{"compound": "YPt₂Al₃", "space_group": "P3̄m1", "system": "tin replacing aluminum (Sn_{Al}), 1-in-27 replacement", "method": "optB88-vdW", "remark": "doubtful: it includes the strain energy of another functional's geometry", "ΔE_sub [eV]": 1.54}